We ran RPBE on H diffusion along the Σ5 (001) twist grain boundary in bcc Mo (remark: the same calculation in r2SCAN missed its lab check) and found that its H interstitial migration barrier along [310] is 0.35 eV and its H interstitial migration barrier along [$\bar{1}$30] is 0.35 eV.